DFT results

clean (0001) facet of Ru, tricarbonyl(trimethylenemethane)ruthenium adsorbed on a full inhibitor layer of pinacolborane (bound by HBpin → BC6H12O2* + ½ H2; 2.5 per nm²), less one molecule per cell,, in-plane cell area 1.57 nm² by r²SCAN+rVV10 → shortest distance from the molecule's C to the surface's Ru 1.96 Å, height of the precursor's Ru above the undisturbed layer's top heavy atom -3.0 Å, net Bader charge of the adsorbed molecule -1.32 e